{"compound": "Y5NiPb3", "space_group": "P63/mcm", "method": "r2SCAN meta-GGA", "reflectance at 450 nm [%]": 51, "reflectance at 550 nm [%]": 46, "reflectance at 633 nm [%]": 47, "reflectance at 650 nm [%]": 48}